Within PBEsol, Sc5GaN6 (C2/m) (on the lattice of Sc5InN6) (remark: doubtful: the gap is so narrow that the bands may be inverted) is found to have an average electron effective mass of 0.23 m_e.